Computed values

Calculations on Dy3GaS6 (space group Cmc21, No. 36) with DFT (r2SCAN) yield a highest principal lattice thermal conductivity (LTC) at room temperature from an r2SCAN phonon BTE calculation of 3.82 W/m-K, a MFP below which phonons contribute 50% of κ_lat at room temperature (r²SCAN, BTE) of 68.8 nm, an average lattice thermal conductivity κ_L at room temperature without isotope scattering (Boltzmann transport equation, r2SCAN) of 3.34 W/m-K and a τ_4ph⁻¹/τ_tot⁻¹ for heat-carrying modes (r2SCAN-BTE, T = 300 K) of 5 %.
With DFT (r2SCAN), we obtain for NaRhS2 (space group R-3m, No. 166) (temperature: 300) a highest principal lattice thermal conductivity (LTC) at room temperature from an r2SCAN phonon BTE calculation of 13.32 W/m-K, an average lattice thermal conductivity κ_L at room temperature without isotope scattering (Boltzmann transport equation, r2SCAN) of 9.84 W/m-K, a τ_4ph⁻¹/τ_tot⁻¹ for heat-carrying modes (r2SCAN-BTE, T = 300 K) of 12 % and a MFP below which phonons contribute 50% of κ_lat at room temperature (r²SCAN, BTE) of 32.6 nm.
With DFT (r2SCAN), we obtain for hexagonal lithium zinc antimonide (temperature: 300) a highest principal lattice thermal conductivity (LTC) at room temperature from an r2SCAN phonon BTE calculation of 2.38 W/m-K, an average lattice thermal conductivity κ_L at room temperature without isotope scattering (Boltzmann transport equation, r2SCAN) of 2.16 W/m-K, a τ_4ph⁻¹/τ_tot⁻¹ for heat-carrying modes (r2SCAN-BTE, T = 300 K) of 18 % and a MFP below which phonons contribute 50% of κ_lat at room temperature (r²SCAN, BTE) of 11.1 nm.
With DFT (r2SCAN), we obtain for Ba2RhPaO6 (space group Fm-3m, No. 225) (temperature: 300) a highest principal lattice thermal conductivity (LTC) at room temperature from an r2SCAN phonon BTE calculation of 6.69 W/m-K, a κ_lat along the lowest-conductivity axis (T = 300 K, BTE, r²SCAN) of 6.69 W/m-K, a ratio of κ_L in the most conductive direction to that in the least conductive at room temperature (Boltzmann transport, r²SCAN) of 1.00, an average lattice thermal conductivity κ_L at room temperature without isotope scattering (Boltzmann transport equation, r2SCAN) of 6.70 W/m-K, a r2SCAN average phonon linewidth-to-frequency ratio at room temperature of 1.8 % and a MFP below which phonons contribute 50% of κ_lat at room temperature (r²SCAN, BTE) of 9.9 nm.
With DFT (r2SCAN), we obtain for dithorium oxide phosphate (space group Cmce, No. 64) (temperature: 300) a highest principal lattice thermal conductivity (LTC) at room temperature from an r2SCAN phonon BTE calculation of 3.52 W/m-K, an average lattice thermal conductivity κ_L at room temperature without isotope scattering (Boltzmann transport equation, r2SCAN) of 2.56 W/m-K, a τ_4ph⁻¹/τ_tot⁻¹ for heat-carrying modes (r2SCAN-BTE, T = 300 K) of 22 % and a MFP below which phonons contribute 50% of κ_lat at room temperature (r²SCAN, BTE) of 21.6 nm.
With DFT (r2SCAN), we obtain for CuCdGaS3 (space group Cm) a highest principal lattice thermal conductivity (LTC) at room temperature from an r2SCAN phonon BTE calculation of 7.28 W/m-K, a MFP below which phonons contribute 50% of κ_lat at room temperature (r²SCAN, BTE) of 124.3 nm, an average lattice thermal conductivity κ_L at room temperature without isotope scattering (Boltzmann transport equation, r2SCAN) of 6.37 W/m-K and a τ_4ph⁻¹/τ_tot⁻¹ for heat-carrying modes (r2SCAN-BTE, T = 300 K) of 18 %.
Calculations on indium trifluoride (space group R-3c, No. 167) (temperature: 300) with DFT (r2SCAN) yield a highest principal lattice thermal conductivity (LTC) at room temperature from an r2SCAN phonon BTE calculation of 6.49 W/m-K, a smallest principal value of the lattice thermal conductivity tensor at room temperature calculated with the r²SCAN functional of 4.12 W/m-K, a lattice thermal conductivity anisotropy κ_max/κ_min at room temperature (r2SCAN) of 1.6, an average lattice thermal conductivity κ_L at room temperature without isotope scattering (Boltzmann transport equation, r2SCAN) of 4.91 W/m-K, a r2SCAN average phonon linewidth-to-frequency ratio at room temperature of 3.9 % and an off-diagonal share of the lattice thermal conductivity at room temperature from r2SCAN Boltzmann transport of 7 %.
Calculations on AlRh(BO3)2 (space group R-3, No. 148) (temperature: 300, grain: 20) with DFT (r2SCAN) yield a highest principal lattice thermal conductivity (LTC) at room temperature from an r2SCAN phonon BTE calculation of 47.57 W/m-K, an average lattice thermal conductivity κ_L at room temperature without isotope scattering (Boltzmann transport equation, r2SCAN) of 43.82 W/m-K, a τ_4ph⁻¹/τ_tot⁻¹ for heat-carrying modes (r2SCAN-BTE, T = 300 K) of 2 % and a MFP below which phonons contribute 50% of κ_lat at room temperature (r²SCAN, BTE) of 112.2 nm.
Calculations on CuBe3BS5 (space group C2221, No. 20) (temperature: 300) with DFT (r2SCAN) yield a highest principal lattice thermal conductivity (LTC) at room temperature from an r2SCAN phonon BTE calculation of 21.12 W/m-K, an average lattice thermal conductivity κ_L at room temperature without isotope scattering (Boltzmann transport equation, r2SCAN) of 19.67 W/m-K, a τ_4ph⁻¹/τ_tot⁻¹ for heat-carrying modes (r2SCAN-BTE, T = 300 K) of 5 % and a MFP below which phonons contribute 50% of κ_lat at room temperature (r²SCAN, BTE) of 238.6 nm.
With DFT (r2SCAN), we obtain for Cs3AgSi4 (space group Pmmn, No. 59) (temperature: 300) a highest principal lattice thermal conductivity (LTC) at room temperature from an r2SCAN phonon BTE calculation of 0.81 W/m-K, a κ_lat along the lowest-conductivity axis (T = 300 K, BTE, r²SCAN) of 0.36 W/m-K, a ratio of κ_L in the most conductive direction to that in the least conductive at room temperature (Boltzmann transport, r²SCAN) of 2.27, an average lattice thermal conductivity κ_L at room temperature without isotope scattering (Boltzmann transport equation, r2SCAN) of 0.55 W/m-K, a r2SCAN average phonon linewidth-to-frequency ratio at room temperature of 5.2 % and a relative coherence contribution to the lattice thermal conductivity at room temperature (r2SCAN) of 15 %.
Calculations on Li2SrHfF8 (space group I-4) (temperature: 300) with DFT (r2SCAN) yield a highest principal lattice thermal conductivity (LTC) at room temperature from an r2SCAN phonon BTE calculation of 2.52 W/m-K, an average lattice thermal conductivity κ_L at room temperature without isotope scattering (Boltzmann transport equation, r2SCAN) of 2.48 W/m-K, a τ_4ph⁻¹/τ_tot⁻¹ for heat-carrying modes (r2SCAN-BTE, T = 300 K) of 9 % and a MFP below which phonons contribute 50% of κ_lat at room temperature (r²SCAN, BTE) of 25.6 nm.
With DFT (r2SCAN), we obtain for FePS (space group P21/c, No. 14) (temperature: 300) a highest principal lattice thermal conductivity (LTC) at room temperature from an r2SCAN phonon BTE calculation of 67.20 W/m-K, an average lattice thermal conductivity κ_L at room temperature without isotope scattering (Boltzmann transport equation, r2SCAN) of 68.45 W/m-K, a τ_4ph⁻¹/τ_tot⁻¹ for heat-carrying modes (r2SCAN-BTE, T = 300 K) of 5 % and a MFP below which phonons contribute 50% of κ_lat at room temperature (r²SCAN, BTE) of 77.5 nm.